r2SCAN+U gives Fe$_{2}$CrO$_{3}$F$_{3}$ (P$\bar{1}$) a density ρ of 4.37 g/cc. r2SCAN+U gives Ni$_{6}$MnO$_{7}$ (R$\bar{3}$) a density ρ of 6.56 g/cc and an energy above the convex hull of competing phases of 7 meV atom⁻¹. r2SCAN gives Gd$_{3}$TlC (Pm$\bar{3}$m) a density ρ of 9.30 g/cc, an energy above the convex hull of competing phases of -116 meV atom⁻¹, a cohesive energy of the solid of 4.85 eV per atom and a total DOS at the Fermi energy of 0.06 per eV per atom. r2SCAN+rVV10 gives rutile TiO$_{2}$ (P4$_{2}$/mnm) a density ρ of 4.28 g/cc and a cohesive energy of the solid of 6.91 eV per atom. As measured, TiO2 (P42/mnm) has a density of 4260 kg/m³ (rutile, 298 K) and a cohesive energy of 6.6 eV per atom (rutile). r2SCAN predicts that CoNi2H2 (P-3m1) has a density ρ of 8.31 g/cc, an energy above the convex hull of competing phases of 90 meV atom⁻¹, a cohesive energy of the solid of 3.67 eV per atom and a total DOS at the Fermi energy of 0.86 per eV per atom. r2SCAN+rVV10 predicts that argyrodite-type Na$_{6}$PS$_{5}$I has a density ρ of 2.07 g/cc, an energy above the convex hull of competing phases of 92 meV atom⁻¹ and a cohesive energy of the solid of 3.17 eV per atom. PBE gives RbNa2SbS4 (I-42m) a density ρ of 2.67 g/cc, an energy above the convex hull of competing phases of -23 meV atom⁻¹ and a cohesive energy of the solid of 3.08 eV per atom. r2SCAN+rVV10 gives Rb2NaScBr6 (Fm-3m) a density ρ of 3.71 g/cc, an energy above the convex hull of competing phases of 2 meV atom⁻¹ and a cohesive energy of the solid of 3.56 eV per atom. r2SCAN gives LaPdIn (P$\bar{6}$2m) a density ρ of 8.23 g/cc, an energy above the convex hull of competing phases of -46 meV atom⁻¹, a cohesive energy of the solid of 4.36 eV per atom and a total DOS at the Fermi energy of 0.91 per eV per atom. r2SCAN predicts that SrOs$_{2}$O$_{6}$ (Amm2) has a density ρ of 7.85 g/cc and a cohesive energy of the solid of 5.53 eV per atom. r2SCAN predicts that silica sodalite (SiO$_{2}$) (Im$\bar{3}$m) has a density ρ of 1.68 g/cc and a cohesive energy of the solid of 6.45 eV per atom. In the lab, SiO2 (amorphous, fused quartz) shows a density of 2200 kg/m³ (298 K). In the lab, SiO2 (phase not stated) shows a cohesive energy of 1864.9 kJ/mol, or 6.4428 eV per atom (standard enthalpy of atomization). r2SCAN+rVV10 predicts that In$_{2}$Po$_{2}$Te (Cc) has a density ρ of 6.81 g/cc, an energy above the convex hull of competing phases of 9 meV atom⁻¹ and a cohesive energy of the solid of 2.85 eV per atom. r2SCAN gives ScTiFe$_{2}$ (Fm$\bar{3}$m) a density ρ of 5.58 g/cc, a cohesive energy of the solid of 4.52 eV per atom and a total DOS at the Fermi energy of 1.239 per eV per atom. r2SCAN+U predicts that NaLiFe2O4 (P4122) has a density ρ of 4.33 g/cc and an energy above the convex hull of competing phases of 41 meV atom⁻¹. r2SCAN gives K2PtP2 (Cmcm) a density ρ of 4.21 g/cc and a cohesive energy of the solid of 3.49 eV per atom. r2SCAN+U predicts that V$_{2}$O$_{5}$ (I2$_{1}$3) has a density ρ of 1.54 g/cc and an energy above the convex hull of competing phases of 74 meV atom⁻¹. Experimentally, V2O5 (rhombic, Pmmn) has a density of 3.357 g/cm³ (291 K).